At the HISS level, a (110) film of Sr₂Au₂Bi (thickness ≈ 14 Å, indices referred to the ordered cell, Ca substituted for the outermost Sr) shows a mean density of states in a window of roughly ±0.2 eV centred on E_F of 0.222 states/eV per atom.

According to DFT-LDA, a neutral Ba vacancy in Ba2VN3 (Cmcm) (36-atom cell) has a total spin moment per cell of 1.999 Bohr magnetons and a highest spin moment of any atom of 0.337 Bohr magnetons.

According to rMS-RPBEl, the (101̄0) surface plane of Ru₄Pt (P6₃/mmc) (9.4 Å slab) has a mean density of states in a window of roughly ±0.2 eV centred on E_F of 1.249 states/eV per atom.

At the PET-OMAD-S (machine-learned potential) level, KP (P2₁2₁2₁) shows a heat of formation of -0.44 eV/atom.

At the vdW-DF3-opt2 level, a (111) film of TaRh₃ (approximately 11 Å thick, with Pd on the outermost Rh sites) shows a mean density of states in a window of roughly ±0.2 eV centred on E_F of 0.762 states/eV per atom.

According to optB88-vdW, orthorhombic V₂O₅ (Pmmn) has a computed widest DOS gap near the Fermi level E_F of 1.862 eV and a computed occupied-unoccupied gap of 1.862 eV. Experiment gives it a band gap of 2.2 eV.

According to OFR2, a cobalt-on-rhodium substitution (site 2 of 2) in NbRh (P2/m) (substituted fraction x = 1/12) has a mean density of states in a window of roughly ±0.4 eV centred on E_F of 0.960 states/eV per atom.

According to GGA-PBEsol, a cobalt-on-chromium substitution in CrRh₂Sn (P4/mmm) (substituted fraction x = 1/8) has a mean density of states in a window of roughly ±0.4 eV centred on E_F of 0.864 states/eV per atom, a degree of spin polarisation around E_F of 32.18 %, a total spin moment per cell of 25.9 Bohr magnetons and a highest spin moment of any atom of 3.138 Bohr magnetons.

At the HISS level, the (101̄1) surface plane of Sc₂C (R3̄m) (14.1 Å slab) shows a computed bandgap of 0.00 eV.

According to GGA-PBEsol, a lead-on-indium substitution in ScZr₉In₂ (P4/mmm) (substituted fraction x = 1/4) has a mean density of states in a window of roughly ±0.4 eV centred on E_F of 1.148 states/eV per atom.

According to r²SCAN, the (010) surface plane of BaScAuS₃ (P2₁/m) (5.9 Å slab) has a specific surface energy of 0.67 J/m^2.

At the HSE level, the (001) surface plane of In₂HfCl₂Br₄ (C2/m) (6.0 Å slab) shows a ⟨d_NN⟩ of 2.694 angstrom, a slab thickness d between the centres of the outermost atoms of 3.688 angstrom and a min. internuclear distance of 2.408 angstrom.

At the GGA-PBEsol level, the (100) surface plane of BaPdO₃ (C2/m) (4.9 Å slab) shows a CBM depth below vacuum of 2.46 eV.

According to HSE06+D3(BJ), ZrIBr₂ (Cmcm) has a mean density of states in a window of roughly ±0.4 eV centred on E_F of 0.169 states/eV per atom.

According to rMS-RPBEl, Pb₅SSe₃Te (I4mm) has an electron effective mass m* of 0.64 m_0.

At the PBEsol+D3(BJ) level, the (001) surface plane of LiUN₂ (I4₁/amd) (16.5 Å slab) shows an electron work function of 1.84 eV.